crystal & symmetry & method & formation energy [eV/atom] \\
\hline
Nb3TiRh2 & No. 99 & r²SCAN+SOC & -0.35 \\